Computed values

Formula, Symmetry, Case, Theory, Result
ScNb₃(PO₄)₆, R3, at 300 K, r²SCAN, frequency below which heat is carried in 100 nm grains (90%) 272 cm-1
Ag₂MnTeO₆, R3, at 600 K, r2SCAN+U, frequency below which heat is carried in 100 nm grains (50%) 112 cm-1; frequency below which heat is carried in 100 nm grains (90%) 329 cm-1
Ca₃Rh₂Ge₃O₁₂, Ia3̄d, at 300 K, r²SCAN, frequency below which heat is carried in 100 nm grains (50%) 87 cm-1; frequency below which heat is carried in 100 nm grains (90%) 204 cm-1
CrP₃O₉, P2₁/c, at 600 K, r2SCAN+U, frequency below which heat is carried in 100 nm grains (50%) 77 cm-1; frequency below which heat is carried in 100 nm grains (90%) 347 cm-1
SrSeO₄, Cmcm, at 300 K, r²SCAN, frequency below which heat is carried in 100 nm grains (50%) 64 cm-1
anhydrite (CaSO4), Cmcm, at 600 K, r²SCAN, frequency below which heat is carried in 100 nm grains (50%) 98 cm-1
BaZr4(PO4)6, R-3, at 300 K, r²SCAN, frequency below which heat is carried in 100 nm grains (50%) 97 cm-1; frequency below which heat is carried in 100 nm grains (90%) 300 cm-1
Dy(OH)2Cl, P21/m, at 300 K, r2SCAN+rVV10, frequency below which heat is carried in 100 nm grains (90%) 206 cm-1
ThB₂O₅, C2/c, at 300 K, r²SCAN, frequency below which heat is carried in 100 nm grains (90%) 241 cm-1
Ba4Mg(CN2)4F2, P21/c, at 300 K, r²SCAN, frequency below which heat is carried in 100 nm grains (90%) 161 cm-1